First-principles data

PBEsol gives Sn2CGe (space group P3m1) a heat of formation of 0.64 eV atom⁻¹.
LDA gives WMo2VTeO7 (space group Cm) (remark: doubtful: it includes the strain energy of another functional's geometry) a heat of formation of -2.05 eV atom⁻¹.
SevenNet-l3i5 (machine-learned potential) gives La4BiSb (space group Cmmm) a heat of formation of -0.84 eV atom⁻¹.
BLYP predicts that HfNiZn5 (space group P4/mmm) (remark: doubtful: it includes the strain energy of another functional's geometry) has a heat of formation of -0.22 eV atom⁻¹.